Computed values

trigonal Se, +3% [0001] uniaxial strain, lateral dimensions fixed / rVV10 / energy relative to the unstrained structure 6.295 meV per atom / uniaxial stress (tension positive) 2.482 GPa
ZnCrF6 in R-3, +2.4% strain applied along the [0001] axis / hybrid DFT (HSE06) / unit cell dimension a 5.113 angstrom / lattice constant c 13.64 angstrom / crystal density 3.732 g/cm^3 / mean nearest-neighbor separation 1.846 angstrom / shortest F nearest-neighbour distance 1.818 angstrom / longest center-to-vertex distance in the F coordination polyhedron 2.038 angstrom
Ag2Al in Cm / HSEsol / volume per atom 16 Å3/atom
Sc3Ru2Au in P4/mmm / SCAN+rVV10 / volume per atom 17 Å3/atom
TlBiSe2 in R3m / DFT (PBEsol) / computed minimum direct energy gap 0.218 eV
CdY2ScN in P4/mmm, on the lattice of MgY2ScN / DFT (PBEsol) / computed VBM–CBM gap 0.0 eV
InLa2Zn3Al4 in P-4m2 / AM05 / mean density of states in a window of roughly ±0.2 eV centred on EF 0.285 states/eV per atom
TaW3Ni2 in Fmm2 / MACE-MPA-0 (machine-learned potential) / volume per atom 14 Å3/atom
Ag2ScBO4 in I-4 / vdW-DF3-opt2 (remark: doubtful) / directionally averaged hole effective mass (harmonic mean) 1.911 m_0
L12-ordered PtFe3 / hybrid DFT (HSE06) / maximum site-projected spin moment 3.321 Bohr magnetons; vs experiment: ordered moment = 2.7 μB (ordered fcc, for Fe)
LaAgCdP2 in P3m1 / DFT (r2SCAN) / min. optical phonon freq. at Γ (imag. as negative) 69.38 cm-1 / lattice thermal conductivity (κxx + κyy + κzz)/3 at 300 K 2.816 W/(m K) / lattice contribution to the thermal conductivity normal to the c axis at 300 K 3.286 W/(m K) / lattice thermal conductivity κL along c at 300 K 1.874 W/(m K) / orientation-averaged phonon thermal conductivity at 300 K for isotopically pure material 2.834 W/(m K)
Ga4B2As3Sb3 in P3m1, (0001) in-plane biaxial strain of +1% / DFT (r2SCAN) / unit cell dimension a 4.034 angstrom / lattice constant c 19.63 angstrom / crystal density 5.347 g/cm^3 / mean nearest-neighbor separation 2.373 angstrom / shortest As nearest-neighbour distance 2.063 angstrom / longest center-to-vertex distance in the As coordination polyhedron 2.436 angstrom